DFT results

HSE06@PBE gives a sheet of Ga3SeS2 an E<sub>vac</sub> − E<sub>CBM</sub> of 3.41 eV.